First-principles data

Crystal & Symmetry & Case & Method & Result \\
\hline
orthorhombic tantalum pentoxide (Ta$_{2}$O$_{5}$) & Pmmn, #59 & ε_[010] = +1.5%, uniaxial & PBEsol & energy relative to the unstrained structure 2.319 meV/atom; uniaxial stress (+ tensile, − compressive) 3.637 GPa \\
orthorhombic Hg1 Mg2 S1 Te2 & Imm2, #44 & - & PBEsol+D3 & average volume per atom 29.0 Å^3/atom \\
cubic HfNiZn$_{2}$ intermetallic & F$\bar{4}$3m, #216 & - & HSE06 & density of states within about 0.2 eV of the Fermi energy 0.306 states/eV per atom; mean Fermi velocity ⟨v$_{F}$⟩ 5.515 10⁵ m/s; polycrystalline shear modulus in the Voigt-Reuss-Hill approximation 44.26 GPa; VRH-averaged elastic modulus E 119.4 GPa; elastic stiffness constant C$_{11}$ 161.0 GPa; elastic stiffness constant C$_{12}$ 117.1 GPa \\
MgZn3Cl8 & C2 & - & PBEsol & ⟨ε$_{∞}$⟩ 2.809; isotropically averaged refractive index n(λ → ∞) 1.676 \\